DFT results

rev-vdW-DF2 predicts that SnGeSe2 [Pmc21] has a largest Sn–ligand distance in the first coordination shell of 2.841 angstrom.

GGA-PBE gives Hg4SnGeSe8 [C2, #5] (+2.4% uniaxial strain along [010]) a largest Sn–ligand distance in the first coordination shell of 2.586 angstrom and a mean transverse strain ε_trans of -0.611 %.

GGA-PBEsol gives Ni3Cu3Sn2 [Pm] (at 5 GPa) a largest Sn–ligand distance in the first coordination shell of 2.696 angstrom and a (V − V0)/V0 of -2.866 %.

GGA-PBEsol predicts that SnSi3O8 [C2/m, #12] (at 3 GPa) has a largest Sn–ligand distance in the first coordination shell of 2.029 angstrom and a (V − V0)/V0 of -1.119 %.

GGA-PBEsol predicts that SnSiGe2 [Pm, #6] (-2% uniaxial strain along [001]) has a largest Sn–ligand distance in the first coordination shell of 2.652 angstrom and a mean transverse strain ε_trans of 0.459 %.

r²SCAN predicts that PbSnTe2 [Pmma, #51] (+0.5% biaxial strain in the (001) plane) has a largest Sn–ligand distance in the first coordination shell of 3.235 angstrom and a strain perpendicular to the (001) plane of -0.559 %.

GGA-PBEsol gives Sn2Si3 [Cm, #8] (+2% biaxial strain in the (001) plane) a largest Sn–ligand distance in the first coordination shell of 2.835 angstrom and a strain perpendicular to the (001) plane of -1.604 %.

GGA-PBE predicts that SnCSi2O8 [C2, #5] (-1.5% biaxial strain in the (010) plane) has a largest Sn–ligand distance in the first coordination shell of 1.993 angstrom and a strain perpendicular to the (010) plane of 0.761 %.